[LAK on r2SCAN geometries] amorphous gallium-zinc oxide (1:1 Ga:Zn), Zn atom (bonded to 4 O; to 5 O without the defect; 2.48 Å from the defect) at interstitial H (charge +1; as a hydroxyl; nearest metals Zn at 2.5 Å, Ga at 2.5 Å, Zn at 2.5 Å, Zn at 2.6 Å and Ga at 2.8 Å) (remark: such values missed their lab check; a learned potential made the glass; includes a lasting rearrangement of the glass): QCC C_Q for Zn-67 = -18.4 MHz
[HSE06 on r2SCAN geometries] amorphous indium gallium zinc oxide with an atomic ratio of In:Ga:Zn = 1:1:2, Zn atom (bonded to 5 O; 3.68 Å from the defect) at an O vacancy holding one H (charge +1; as H on metal; the missing O was bonded to 2 Ga and 1 Zn; nearest metals Ga at 1.8 Å, Zn at 2.2 Å, Ga at 2.9 Å, Zn at 3.1 Å and Zn at 3.2 Å) (remark: such values missed their lab check; a learned potential made the glass; includes a lasting rearrangement of the glass): QCC C_Q for Zn-67 = 26.1 MHz
[r2SCAN with semicore states] amorphous indium-zinc oxide (1:3 In:Zn), Zn atom (bonded to 4 O at 1.91 to 2.06 Å), defect-free quenched configuration #5 (remark: such values missed their lab check; a learned potential made the glass): QCC C_Q for Zn-67 = 30.0 MHz
[HSE06 on r2SCAN geometries] amorphous indium-zinc oxide (1:2 In:Zn), Zn atom (bonded to 4 O; 2.53 Å from the defect) at an O vacancy (charge +2; the missing O was bonded to 5 Zn; nearest metals Zn at 2.0 Å, Zn at 2.1 Å, Zn at 2.1 Å, Zn at 2.5 Å and Zn at 2.5 Å) (remark: such values missed their lab check; a learned potential made the glass; includes a lasting rearrangement of the glass; the sign means little, as η is near 1): QCC C_Q for Zn-67 = -31.2 MHz
[LAK on r2SCAN geometries] amorphous indium gallium zinc oxide with an atomic ratio of In:Ga:Zn = 2:1:3, Zn atom (bonded to 4 O; 3.80 Å from the defect) at an O vacancy (charge 0; the missing O was bonded to 3 In; nearest metals In at 1.9 Å, In at 2.0 Å, In at 2.6 Å, Ga at 2.7 Å and Ga at 3.2 Å) (remark: such values missed their lab check; a learned potential made the glass; the sign means little, as η is near 1): QCC C_Q for Zn-67 = -15.8 MHz
[HSE06 on r2SCAN geometries] amorphous indium gallium zinc oxide with an atomic ratio of In:Ga:Zn = 1:1:4, Zn atom (with a share of the trapped electrons; neighbours O at 1.96, 1.99 and 2.04 Å; nearest metal Zn at 2.48 Å; 2.11 Å from the defect) at an O vacancy with one H 3.8 Å away (charge -1; as H on metal; the missing O was bonded to 1 In, 1 Ga and 2 Zn; the metals nearest to the vacant site are Zn at 1.6 Å, In at 1.6 Å, Zn at 2.1 Å, Zn at 2.4 Å and Ga at 2.9 Å) (remark: such values missed their lab check; a learned potential made the glass; it may ionize in a larger cell; metals trap two of the electrons, and in HSE06 such forms are almost never as stable as charge +1): QCC C_Q for Zn-67 = 27.6 MHz, quadrupolar asymmetry parameter η_Q = 0.16
[r2SCAN with semicore states] amorphous gallium-zinc oxide (1:5 Ga:Zn), Zn atom (bonded to 4 O at 1.90 to 2.09 Å) (the lower in coupling of 2 such), defect-free quenched configuration #5 (remark: such values missed their lab check; a learned potential made the glass): QCC C_Q for Zn-67 = -26.9 MHz
[r²SCAN] amorphous indium gallium zinc oxide with an atomic ratio of In:Ga:Zn = 1:3:6, Zn atom (bonded to 4 O; 3.18 Å from the defect) at an O vacancy (charge +2; the missing O was bonded to 1 Ga and 3 Zn; nearest metals Zn at 2.3 Å, Zn at 2.5 Å, Zn at 2.6 Å, Ga at 2.8 Å and Zn at 3.2 Å) (remark: such values missed their lab check; a learned potential made the glass; includes a lasting rearrangement of the glass; the sign means little, as η is near 1): QCC C_Q for Zn-67 = 22.8 MHz, quadrupolar asymmetry parameter η_Q = 0.94
[HSE06 on r2SCAN geometries] amorphous Ga-Zn oxide (Ga:Zn = 1:2), Zn atom (bonded to 3 O; to 4 O without the defect; 1.71 Å from the defect) at an O vacancy (charge 0; the missing O was bonded to 1 Ga and 3 Zn; nearest metals Zn at 1.6 Å, Zn at 1.7 Å, Ga at 1.8 Å, Zn at 2.3 Å and Zn at 3.5 Å) (remark: such values missed their lab check; a learned potential made the glass): QCC C_Q for Zn-67 = -20.0 MHz
[r²SCAN] amorphous indium-zinc oxide (1:1 In:Zn), Zn atom (bonded to 4 O; 2.89 Å from the defect) at interstitial H (charge -1; as a hydroxyl; nearest metals In at 2.6 Å, Zn at 2.6 Å, In at 2.6 Å, In at 2.9 Å and Zn at 2.9 Å) (remark: such values missed their lab check; a learned potential made the glass; metals trap two of the electrons, and in HSE06 such forms are almost never as stable as charge +1; includes a lasting rearrangement of the glass): QCC C_Q for Zn-67 = 21.0 MHz, quadrupolar asymmetry parameter η_Q = 0.51
[r²SCAN] amorphous indium gallium zinc oxide with an atomic ratio of In:Ga:Zn = 3:1:1, Zn atom (bonded to 4 O; to 5 O without the defect; 2.07 Å from the defect) at an O vacancy with one H 3.9 Å away (charge +1; as H on metal; the missing O was bonded to 1 In and 3 Zn; the metals nearest to the vacant site are Zn at 2.0 Å, Zn at 2.1 Å, Zn at 2.4 Å, In at 2.5 Å and In at 3.0 Å) (remark: such values missed their lab check; a learned potential made the glass): QCC C_Q for Zn-67 = -18.0 MHz, quadrupolar asymmetry parameter η_Q = 0.66
[LAK on r2SCAN geometries] amorphous indium-zinc oxide (2:1 In:Zn), Zn atom (neighbours O at 1.96, 1.96 and 2.00 Å; H at 1.71 Å; nearest metal Zn at 3.05 Å; 1.71 Å from the defect) at an O vacancy holding two H (charge 0; as two H on metals; the missing O was bonded to 2 In and 2 Zn; nearest metals Zn at 2.1 Å, In at 2.3 Å, In at 2.5 Å, In at 3.0 Å and Zn at 3.3 Å) (remark: such values missed their lab check; a learned potential made the glass; includes a lasting rearrangement of the glass): QCC C_Q for Zn-67 = -16.5 MHz, quadrupolar asymmetry parameter η_Q = 0.74
[HSE06 on r2SCAN geometries] amorphous indium gallium zinc oxide with an atomic ratio of In:Ga:Zn = 1:3:2, Zn atom (bonded to 5 O; 3.46 Å from the defect) at interstitial H (charge -1; as H on metal; nearest metals Ga at 1.6 Å, Zn at 2.3 Å, Zn at 2.4 Å, Ga at 2.7 Å and Zn at 3.1 Å) (remark: such values missed their lab check; a learned potential made the glass; usually not the lowest form at this charge): QCC C_Q for Zn-67 = -19.1 MHz
[HSE06 on r2SCAN geometries] amorphous indium-zinc oxide (1:5 In:Zn), Zn atom (bonded to 4 O; 3.60 Å from the defect) at interstitial H (charge -1; as H on metal; nearest metals Zn at 1.7 Å, Zn at 1.7 Å, Zn at 1.9 Å, Zn at 3.1 Å and Zn at 3.2 Å) (remark: such values missed their lab check; a learned potential made the glass; usually not the lowest form at this charge; the sign means little, as η is near 1): QCC C_Q for Zn-67 = -17.3 MHz
[LAK on r2SCAN geometries] amorphous In-Zn oxide (In:Zn = 5:1), Zn atom (bonded to 4 O; 2.70 Å from the defect) at an O vacancy holding one H (charge +1; as H on metal; the missing O was bonded to 2 In and 2 Zn; nearest metals Zn at 1.9 Å, In at 2.2 Å, In at 2.3 Å, Zn at 2.7 Å and In at 3.8 Å) (remark: such values missed their lab check; a learned potential made the glass): QCC C_Q for Zn-67 = 36.1 MHz
[LAK on r2SCAN geometries] amorphous indium gallium zinc oxide with an atomic ratio of In:Ga:Zn = 2:3:1, Zn atom (bonded to 4 O; 3.18 Å from the defect) at interstitial H (charge -1; as H on metal; nearest metals In at 1.9 Å, In at 2.0 Å, Ga at 2.7 Å, In at 3.1 Å and Zn at 3.2 Å) (remark: such values missed their lab check; a learned potential made the glass; usually not the lowest form at this charge; includes a lasting rearrangement of the glass): QCC C_Q for Zn-67 = 20.4 MHz
[r²SCAN] amorphous gallium-zinc oxide (5:1 Ga:Zn), Zn atom (bonded to 4 O; 2.54 Å from the defect) at an O vacancy (charge 0; the missing O was bonded to 2 Ga and 1 Zn; nearest metals Ga at 1.2 Å, Ga at 1.6 Å, Zn at 2.5 Å, Ga at 3.1 Å and Ga at 3.3 Å) (remark: such values missed their lab check; a learned potential made the glass): QCC C_Q for Zn-67 = 36.0 MHz, quadrupolar asymmetry parameter η_Q = 0.45
[LAK on r2SCAN geometries] amorphous gallium-zinc oxide (2:1 Ga:Zn), Zn atom (bonded to 4 O; 3.22 Å from the defect) at an O vacancy holding one H (charge -1; as H on metal; the missing O was bonded to 3 Ga; nearest metals Ga at 1.6 Å, Ga at 1.7 Å, Ga at 2.2 Å, Zn at 3.3 Å and Ga at 3.5 Å) (remark: such values missed their lab check; a learned potential made the glass; metals trap two of the electrons): QCC C_Q for Zn-67 = 11.6 MHz
[r²SCAN] amorphous In-Ga-Zn oxide (In:Ga:Zn = 5:1:3), Zn atom (bonded to 4 O; 2.63 Å from the defect) at an O vacancy (charge +2; the missing O was bonded to 2 In and 2 Zn; nearest metals Zn at 2.4 Å, In at 2.6 Å, Zn at 2.6 Å, In at 2.7 Å and In at 3.3 Å) (remark: such values missed their lab check; a learned potential made the glass; includes a lasting rearrangement of the glass): QCC C_Q for Zn-67 = 25.8 MHz, quadrupolar asymmetry parameter η_Q = 0.18
[LAK on r2SCAN geometries] amorphous indium gallium zinc oxide with an atomic ratio of In:Ga:Zn = 2:1:2, Zn atom (bonded to 4 O; 3.87 Å from the defect) at an O vacancy holding two H (charge +2; as one H on metal and a hydroxyl; the missing O was bonded to 3 In and 1 Zn; nearest metals Zn at 1.9 Å, In at 2.1 Å, In at 2.2 Å, Ga at 3.7 Å and In at 3.8 Å) (remark: such values missed their lab check; a learned potential made the glass; the sign means little, as η is near 1): QCC C_Q for Zn-67 = 21.3 MHz
[HSE06 on r2SCAN geometries] amorphous In-Ga-Zn oxide (In:Ga:Zn = 3:1:2), Zn atom (bonded to 4 O; 3.18 Å from the defect) at an O vacancy holding one H (charge -1; as H on metal; the missing O was bonded to 3 In and 1 Ga; nearest metals In at 2.0 Å, Ga at 2.1 Å, In at 2.2 Å, In at 2.2 Å and Zn at 3.3 Å) (remark: such values missed their lab check; a learned potential made the glass; it may ionize in a larger cell; metals trap two of the electrons, and in HSE06 such forms are almost never as stable as charge +1): QCC C_Q for Zn-67 = 13.9 MHz